Computed values

Zn<sub>2</sub>Si<sub>2</sub>AsP<sub>3</sub>(210) surface (#5) | r2SCAN | surface energy σ 0.96 J/m2
LaPdSn (#62) | PBEsol | formation enthalpy -0.93 eV atom⁻¹
CoAs<sub>2</sub>O<sub>6</sub> (#162) | r2SCAN+U | ρ 5.66 g/cm^3 | energy relative to the most stable decomposition products -58 meV atom⁻¹
Zr<sub>2</sub>RhCu (#225) | r2SCAN+rVV10, from the Fermi surface | direction-averaged plasma frequency 5.02 eV
scheelite-type RbReO<sub>4</sub>(001) surface | r2SCAN+rVV10 | ionization potential 7.80 eV
As<sub>4</sub>O<sub>6</sub> (#227) | a calculation of effective masses (r2SCAN on HSE06's structure, without spin-orbit coupling) | energy of the lowest opposite-spin conduction state above the conduction band minimum 0.00 eV | CB to CB+1 separation ΔE at the CBM k-point 0.00 eV | minimum VB1–VB2 splitting over states near the VBM 0.00 eV | smallest principal effective mass of holes 14.46 m_0 | maximum eigenvalue of the hole effective-mass tensor 14.46 m_0 | absolute VBM offset between spin channels 0.00 eV
Ca<sub>3</sub>Pd<sub>4</sub>Ge<sub>4</sub> (#71) | r2SCAN | London magnetic penetration depth of the defect-free crystal (r2SCAN plus any SOC correction) 55 nm | ξ<sub>clean</sub> (r²SCAN, incl. spin-orbit coupling correction, if any) 1250 nm | λ<sub>ep</sub>⟨(ħω)²⟩ in r²SCAN, including any correction for spin–orbit coupling 92 meV² | Allen–Dynes logarithmic average frequency 10.9 meV
Li<sub>5</sub>AsS<sub>4</sub>Br<sub>2</sub>(010) surface (#38) | r2SCAN+rVV10 | ionization potential 6.86 eV